Computed values

Crystal & Space group & Functional & Wavelength of the reflectance dip [nm] & R$_{min}$ at the reflectivity dip [%] \\
\hline
LaNiZn & C2/m & DFT-r2SCAN & 510 & 50 \\
Nb$_2$Ni$_4$Zn$_3$ & P$\bar{3}$m1 & DFT-r2SCAN & 740 & 52 \\
Y$_3$Rh$_3$InSn$_2$ & Amm2 & DFT-r2SCAN & 670 & 43 \\
RuPdGa$_2$ & Fm$\bar{3}$m & DFT-r2SCAN & 410 & 36 \\
U$_3$Ni$_3$Sn$_4$ & I$\bar{4}$3d & DFT-r2SCAN & 410 & 43 \\
YPd$_4$In & F$\bar{4}$3m & DFT-r2SCAN & 620 & 56 \\
SrLa$_5$Al$_3$ & P6$_3$/mcm & DFT-r2SCAN & 540 & 58 \\
BaPdInGa & R3m & DFT-r2SCAN & 480 & 25 \\
pyrite-type PdN$_2$ & - & DFT-r2SCAN & 520 & 47 \\
Na$_{15}$Sn$_4$ & I$\bar{4}$3d & DFT-r2SCAN & 460 & 45 \\
Ti$_2$Pd$_2$Pt$_5$ & C2/m & DFT-r2SCAN & 660 & 58 \\
Ti$_3$Rh$_{12}$Sn & P4/mmm & DFT-r2SCAN & 530 & 63 \\